WTiSSe3 in C2/m, at 0.5 GPa / rev-vdW-DF2 / atomic volume: 20 Å^3/atom
C6H12N2Te4 in P-1 / PBEsol+D3(BJ) / lowest ω_opt(Γ) (< 0 if imaginary): 44.30 cm^-1
Mg1 Te2 Zr1 in P63/mmc, at 2 GPa / r²SCANh / calculated Eg: 0.7 eV
Cr1 Te6 Ti3 in R-3 / r²SCAN+rVV10 / atomic volume: 26 Å^3/atom